DFT results

Compound	Space group	Case	Functional	Remark	Relative energy vs. Fm-3m ordering [meV/atom]
cubic HfScIr2	Pm-3m	-	MS-B86bl	doubtful: it includes the strain energy of another functional's geometry	0.940
Pd2AuTl	Pm-3m	-	DFT (PBEsol)	doubtful	39.11
tetragonal NbRu2Al	P4/mmm	P4/mmm order with 67% unlike pairs	PET-OMat-S (machine-learned potential)	-	66.48
tetragonal Ti2MnFe	P4/mmm	P4/mmm order with 67% unlike pairs	DFT-LDA	doubtful	-2.264